Simulation summary

According to LAK on r2SCAN geometries, an O atom (bonded to 2 In, 1 Ga and 1 Zn; 2.82 Å from the defect) at an O vacancy (charge +2; the missing O was bonded to 2 Ga and 1 Zn; nearest metals Zn at 1.6 Å, Ga at 2.3 Å, Ga at 2.3 Å, Ga at 2.6 Å and Ga at 3.2 Å) in amorphous InGaZnO4 (a-InGaZnO4) (remark: such values missed their lab check; a learned potential made the glass) has a quadrupole coupling C_Q of ¹⁷O of 1.24 MHz.
At the LAK on r2SCAN geometries level, an O atom (of a hydroxyl; neighbours Zn at 2.04 Å (which has 4 O), In at 2.23 Å (5 O), In at 2.41 Å (4 O); H at 0.984 Å; 0.98 Å from the defect) at interstitial H (charge -1; as a hydroxyl; nearest metals Zn at 2.6 Å, In at 2.7 Å, In at 2.7 Å, Zn at 2.9 Å and In at 2.9 Å) in amorphous In-Ga-Zn-O (In:Ga:Zn = 2:1:2) (remark: such values missed their lab check; a learned potential made the glass; it may ionize in a larger cell; metals trap two of the electrons, and in HSE06 such forms are almost never as stable as charge +1) shows a quadrupole coupling C_Q of ¹⁷O of -5.92 MHz and a field-gradient asymmetry η of 0.26.
At the HSE06 on r2SCAN geometries level, an O atom (bonded to 1 In, 1 Ga and 1 Zn; 2.49 Å from the defect) at an O vacancy holding one H (charge -1; as H on metal; the missing O was bonded to 2 In and 1 Ga; nearest metals Ga at 1.5 Å, In at 1.7 Å, In at 2.3 Å, Ga at 3.8 Å and In at 3.9 Å) in amorphous In-Ga-Zn-O (In:Ga:Zn = 2:1:1) (remark: such values missed their lab check; a learned potential made the glass; metals trap two of the electrons, and in HSE06 such forms are almost never as stable as charge +1) shows a quadrupole coupling C_Q of ¹⁷O of 6.13 MHz.
According to DFT-r2SCAN, an O atom (bonded to 1 In, 1 Ga and 2 Zn at 1.88 to 2.13 Å) in amorphous In-Ga-Zn-O (In:Ga:Zn = 2:3:1) (no defects, quench #1) (remark: such values missed their lab check; a learned potential made the glass) has a quadrupole coupling C_Q of ¹⁷O of 2.82 MHz and a field-gradient asymmetry η of 0.83.